formula; space group; case; method; result
CrP2O8; C2/c; -; HSE06; "high-frequency relative permittivity 3.58; refractive index (RI) 1.89; n_max − n_min 0.251; reflectivity below the band gap 0.095; electronic polarizability 15.6 Å³ per formula unit"
KO₈V₃; #11; for T = 300 K; r²SCAN; "frequency ω at which the normalized cumulative κL reaches 50% 40 cm⁻¹; frequency ω at which the normalized cumulative κL reaches 90% 352 cm⁻¹"